First-principles data

## indium phosphide, $\mathrm{H_{i}}$
r2SCAN, against HSE06's band edges results
defect's deepest level, from the nearer band edge: 0.20 eV
defect's donor level, below the conduction-band bottom: 0.20 eV